DFT results

Crystal	Space group	Case	Functional	Remark	Specific residual resistivity (dilute limit) [μΩ cm per at.%]
scandium trialuminide	Pm3̄m, cubic	Ar_{Sc} center	RPBE + defect scattering theory	not checked against measurements	9.09